First-principles data

## LaYAl2O6 (P3m1)
DFT (PBEsol) results
conduction-band effective mass: 0.41 m_0

## HgZn2S3 (P3m1), +1% biaxial strain in the (0001) plane, other dimensions held
DFT (LDA) results
conduction-band effective mass: 0.09 m_0

## ScAgSTe (P1)
DFT (PBE) results
conduction-band effective mass: 0.90 m_0

## alpha-ZrNI (Pmmn)
DFT (r2SCAN) results
conduction-band effective mass: 0.45 m_0

## PtCs2C2 (P-3m1), +3% strain applied along the [0001] axis
SCAN results
conduction-band effective mass: 0.38 m_0

## HfLaNO2 (I2_12_12_1)
LAK results
conduction-band effective mass: 0.68 m_0

## PbZrBa2O6 (Fm-3m), (111) biaxial strain, ε = -0.75%
r2SCAN+rVV10 results
conduction-band effective mass: 0.37 m_0

## Li2VNbO6 (R-3)
DFT (PBEsol) results
remark: doubtful
conduction-band effective mass: 0.55 m_0

## Cd2MgSe3 (P2_1), +1% strain applied along the [010] axis
DFT (PBEsol) results
remark: doubtful: it relaxed to a cell whose proportions differ from the given one's by over 8%
conduction-band effective mass: 0.11 m_0

## Ca4NSbBr2 (I-4m2), under 1 GPa
DFT (PBEsol) results
conduction-band effective mass: 0.40 m_0

## Sc4AlGaN6 (C2/m), +2.4% biaxial strain in the (001) plane
DFT (r2SCAN) results
conduction-band effective mass: 0.40 m_0

## rock-salt calcium selenide (Fm-3m)
DFT (r2SCAN) results
conduction-band effective mass: 0.40 m_0